DFT results

Formula  Space group  System  Method  E_ads(H) from HSE06 [eV]
Sn2Te3  R-3m  (0001) facet  the study of adsorption in HSE06 (starting from r2SCAN's structures)  0.67